First-principles data

## a free-standing (100) film of 16 cation layers cut from tetragonal (P42/nmc) HfO2, indexed on a 3.6 × 3.6 × 5.2 Å cell, bare
one-shot HSE06 on r²SCAN+rVV10 orbitals and geometries results
remark: this method missed its lab check; the k-mesh can miss a band edge
ionization energy (IE) from the bulk VBM to the mean vacuum level of the two faces: 6.91 eV

## unsupported 4-cation-layer (001) slab cleaved from ferroelectric o-Hf$_{0.5}$Zr$_{0.5}$O$_{2}$ (Pca21), polarization along c, alternating Hf and Zr planes, 1 F⁻ adsorbed on the positive surface and as many O replaced by F on the negative surface per 26 Å² cell
HSE06 on r²SCAN+rVV10 geometries results
remark: this method missed its lab check; the k-mesh can miss a band edge
ionization energy from the bulk VBM at the positive polar surface: 7.66 eV
ionization energy from the bulk VBM at the negative polar surface: 8.68 eV

## a free-standing (111) film of 5 cation layers cut from monoclinic (P21/c) ZrO2, with 4 × (O replaced by 2 F) on each face per 49 Å² cell
one-shot HSE06 on r²SCAN+rVV10 orbitals and geometries results
remark: not checked against measurements; the k-mesh can miss a band edge
mean IE of the two faces: 10.57 eV
depth of the conduction band minimum below the vacuum level, averaged over both faces: 5.09 eV
theoretical band gap (counting any surface states): 5.48 eV